First-principles data

[PET-OMAD-S (machine-learned potential)] tungsten vanadium silicide (WVSi2) (P-6m2): lowest zone-center optical phonon frequency (negative if imaginary) = 166.4 cm^-1
[PET-MAD-S 1.6 (machine-learned potential)] HfZrCN (Pmma): bulk modulus = 227 GPa
[PBEsol] Pb2Sn2S3Se (Cm): lowest zone-center optical phonon frequency (negative if imaginary) = 38.21 cm^-1
[AK13] ordered MgS0.6Se0.4 (Cm), -2.4% biaxial strain in the (001) plane: calculated lowest direct bandgap = 5.546 eV
[LDA] gallium aluminum nitride (GaAl2N3) (I-4m2), -3% biaxial strain in the (001) plane, other dimensions held: me* = 0.37 m0
[rev-vdW-DF2] Ba2RuAlO6 (Fm-3m), +1.5% shear strain between [110] and [001] (remark: not the ground state): DOS within ~0.2 eV of EF = 0.246 states/eV per atom, spin polarization near EF = 45.37 %, maximum atom-resolved spin moment = 1.710 Bohr magnetons
[HSE06] Au2CdSiSe3Te (Cm): mass per unit volume = 7.012 g/cm^3, avg. NN distance rNN = 2.434 Å, unit cell dimension a = 8.581 Å, unit-cell edge length b = 8.405 Å, c lattice constant = 7.232 Å, β (conventional cell) = 125.3 degrees
[PBEsol] W2CGe (R3m): lowest zone-center optical phonon frequency (negative if imaginary) = 95.82 cm^-1, basal-plane resistivity due to electron-phonon scattering at room temperature = 52.59 micro-ohm cm, phonon-limited electrical resistivity ρc at room temperature = 62.83 micro-ohm cm, electron-phonon coupling parameter = 1.594, mean free path of electrons at room temperature = 1.788 nm
[PBEsol] BaCaSbBr (R-3m): heat of formation = -1.56 eV atom⁻¹
[PBEsol] Sr-Sn compound SrSn2 (P-3m1) (remark: doubtful): basal-plane resistivity due to electron-phonon scattering at room temperature = 50.62 micro-ohm cm, phonon-limited electrical resistivity ρc at room temperature = 124.4 micro-ohm cm, electron-phonon coupling parameter = 0.205, mean free path of electrons at room temperature = 16.60 nm
[HSE06] Al-Ru-Pd-In compound AlRuPdIn (F-43m) (remark: without LO-TO splitting): highest phonon wavenumber at q = 0 (without LO–TO splitting) = 243 cm^-1
[PBEsol] MoTiSi3C5 (P3m1): heat of formation = 0.05 eV atom⁻¹
[r2SCAN] SrCaNI (P-3m1), -0.5% biaxial strain in the (0001) plane (remark: without LO-TO splitting): highest phonon wavenumber at q = 0 (without LO–TO splitting) = 449 cm^-1
[PET-MAD-S 1.6+D3(BJ) (machine-learned potential)] Ba2HFI2 (P-4m2): bulk modulus = 31 GPa
[HSE03] lanthanum gold aluminum silicide (La3AuAl3Si2) (P-62m): DOS within ~0.2 eV of EF = 0.413 states/eV per atom
[LC-ωPBE] rubidium cadmium antimonide (RbCdSb) (P6_3/mmc): calculated lowest direct bandgap = 4.967 eV